First-principles data

1. α-quartz silicon(IV) oxide, defect pair of a vacancy on the Si sublattice and H in an interstitial position, charge -3, atom: O with 1 Si at 1.54 Å, 1.7 Å from the defect: r²SCAN net Bader charge on O in the ground state -1.55 e, defect-induced change in the Bader charge on oxygen 0.07 e